SrMg2Au in Cmcm by LAK => DOS near EF (about ±0.4 eV) 0.491 states/eV per atom
NaScS2 in P3m1 by r²SCAN => formation energy per atom -2.02 eV atom⁻¹
Fe3Co2Ir2Cu in P4/mmm, 2 + 2 superlattice by LDA => magnetic moment 1.51 μB/atom
Co4Al3Si in P4/mmm by r²SCAN => magnetic moment 0.20 μB/atom
AgIn2 in P63/mmc by PET-OMAD-S (machine-learned potential) => formation energy per atom 0.02 eV atom⁻¹
ThPbS3 in P21/m by MACE-MPA-0+D3(BJ) (machine-learned potential) => polycrystalline shear modulus in the Voigt-Reuss-Hill approximation 27.85 GPa, Young's modulus (Voigt–Reuss–Hill average) 72.85 GPa, maximum zone-centre phonon frequency ω_max of the modelled cell 310.1 1/cm, ν_VRH 0.308, longitudinal sound speed in the polycrystalline material 3.742 km/s, polycrystalline shear wave velocity 1.972 km/s
ordered Hf0.5Zr0.5TiGe in P4mm, 1 + 1 superlattice by WC (remark: doubtful: it includes the strain energy of another functional's geometry) => formation energy per atom -0.77 eV atom⁻¹
LaYMgGa in P4mm by r²SCAN => crystallographic density Dx 4.950 g/cc, average nearest-neighbor distance 3.180 Å, cell length a 3.740 Å, cell length c 7.721 Å, mean nearest-neighbour (NN) distance of gallium for a coordination number of 13 3.380 Å